Computed values

Task: estimate the r2SCAN+rVV10 result for CsLiNp2Te4 [Cmcm, orthorhombic].
Answer: field gradient Vzz (Cs) -2.25 ×10²¹ V/m², field gradient's asymmetry (Cs) 0.70, quadrupole coupling size (Cs) 0.186 MHz, highest NQR line (Cs) 0.038 MHz, field gradient Vzz (Li) -0.051 ×10²¹ V/m² and field gradient's asymmetry (Li) 0.18

Task: estimate the r2SCAN+rVV10 result for FrInP2S7 [C2, monoclinic].
Answer: electron density of states mass 2.6 m_e, effective density of conduction states at 300 K 1.1e+20 per cm³, distance to the next conduction band 0.52 eV, hole mass 1.7 m_e, hole density of states mass 1.9 m_e and effective density of valence states at 300 K 6.7e+19 per cm³